non-crystalline InGaZnO₄ formed by cooling at 3 kelvin per picosecond, O atom (bonded to 3 In; 3.21 Å from the defect) at interstitial H (charge -1; as H on metal; nearest metals Zn at 1.7 Å, Zn at 1.9 Å, In at 2.2 Å, Ga at 2.7 Å and Ga at 3.1 Å) by r2SCAN (remark: such values missed their lab check; a learned potential made the glass; usually not the lowest form at this charge; includes a lasting rearrangement of the glass) -> oxygen-17 quadrupolar coupling C_Q 4.39 MHz, quadrupolar asymmetry parameter η_Q 0.72